r²SCAN+D4 predicts that MgSO4 (F-43m) (remark: doubtful: it includes the strain energy of another functional's geometry) has an energy relative to the Cmcm structure of 104.1 meV/atom.
WC predicts that NbSi (Pm-3m) (remark: doubtful: it includes the strain energy of another functional's geometry) has an energy relative to the Cmcm structure of 372.0 meV/atom.
LDA gives indium vanadate (Pnc2) (remark: doubtful: it includes the strain energy of another functional's geometry) an energy relative to the Cmcm structure of 16.91 meV/atom.
RPA@r²SCAN predicts that hafnium monosilicide (P63/mmc) has an energy relative to the Cmcm structure of 682.7 meV/atom.
LDA (VWN) gives zirconium disilicide (Cmmm) (remark: doubtful: it includes the strain energy of another functional's geometry) an energy relative to the Cmcm structure of 103.6 meV/atom.
HSE predicts that vanadium monoboride (I41/amd) (remark: doubtful: it includes the strain energy of another functional's geometry) has an energy relative to the Cmcm structure of 11.25 meV/atom.
LDA (VWN) predicts that CoB (I41/amd) (remark: doubtful: it includes the strain energy of another functional's geometry) has an energy relative to the Cmcm structure of 25.49 meV/atom.
r²SCAN+D3(BJ) gives akimotoite (MgSiO3) (R-3) an energy relative to the Cmcm structure of -128.8 meV/atom.
HISS predicts that nickel monoboride (Pnma) (remark: doubtful: it includes the strain energy of another functional's geometry) has an energy relative to the Cmcm structure of 18.65 meV/atom.
RPA@r²SCAN gives zirconium monosilicide (Pm-3m) an energy relative to the Cmcm structure of 623.9 meV/atom.